tantalum tungsten oxide TaWO₄ in Cmmm, (100) surface plane, 10.5 Å film by DFT-PBE -> electron work function 4.03 eV
tantalum vanadium carbide TaVC₂ in P4/mmm, (110) surface plane, 10.8 Å film by WC -> electron work function 3.96 eV
iron iodide FeI₂ in P3̄m1, sheet, 3 layers by r2SCAN+rVV10 (remark: not the ground state) -> electron work function 5.01 eV
niobium chromium aluminum carbide NbCrAlC in P6̄m2, (112̄0) surface plane, 6.0 Å film by DFT-PBEsol -> electron work function 3.84 eV
ordered PbS₀.₅Se₀.₅ in R3̄m, (112̄0) surface plane, 6.5 Å film by DFT-PBE -> electron work function 4.34 eV
hafnium tungsten oxide HfWO₄ in Cmmm, (010) surface plane, 6.9 Å film by DFT (LDA) -> electron work function 3.68 eV
Mn3Ga in P63/mmc, (0001) surface, 8.1 Å film by DFT (LDA) -> electron work function 5.10 eV
TiMoSi2 in Pmn21, (100) surface, 7.9 Å film by DFT-PBEsol -> electron work function 4.36 eV
AgSn2 in I4/mmm, (110) surface, 9.1 Å film by DFT-PBE -> electron work function 4.21 eV
TiSe2, sheet by DFT-r2SCAN -> electron work function 5.43 eV
AuSn2 in Fm-3m, (111) surface, 11.6 Å film by DFT (LDA) -> electron work function 4.30 eV
MnTiSe3 in R3m, sheet, 2 layers by DFT (LDA) (remark: not the ground state; doubtful) -> electron work function 5.14 eV
PtGe2 in Pnnm, (010) surface, 6.3 Å film by DFT-PBE -> electron work function 4.57 eV
intermetallic TiRhCoAl in P4mm, (110) surface plane, 6.4 Å film by RPBE -> electron work function 4.53 eV
titanium tantalum carbide TiTaC in Imma, (110) surface plane, 6.5 Å film by DFT-PBEsol -> electron work function 4.02 eV
zirconium titanium tungsten nitride ZrTiW₂N₂ in Amm2, (010) surface plane, 14.1 Å film by DFT-PBE (remark: doubtful: the cells may differ in a second way, such as a distortion that only some of them made, so their differences needn't come from the stated change) -> electron work function 4.21 eV
zirconium ruthenium vanadium silicide Zr₃Ru₃VSi₂ in P6̄2m, (101̄0) surface plane, 11.5 Å film by DFT-PBE -> electron work function 3.47 eV
Si₃CSn₂ in Imm2, (010) surface plane, 17.7 Å film by DFT-PBEsol -> electron work function 4.43 eV
intermetallic AuCu in P6̄m2, (112̄0) surface plane, 4.3 Å film by DFT-PBE -> electron work function 5.00 eV
intermetallic PtAgCuZn, (110) film, about 9 Å thick (on the ordered crystal's own axes), with Pd for the outermost Ag by DFT-PBEsol -> electron work function 5.01 eV
MgAgAs-type ScAuSn, (110) surface plane, 6.8 Å film by DFT-PBE -> electron work function 4.41 eV
Ru2NiSi6 in Immm, (100) surface, 3.9 Å film by DFT-PBE -> electron work function 4.71 eV
Cu, (001) film, about 11 Å thick by PBE+D3(BJ) -> electron work function 4.53 eV
Hf₂P₂S in P3̄m1, (112̄0) surface plane, 5.6 Å film by revPBE -> electron work function 3.81 eV